Calculated properties

Hf6RhZn5 in Immm; r²SCAN; mean atomic volume 17.6 Å³ per atom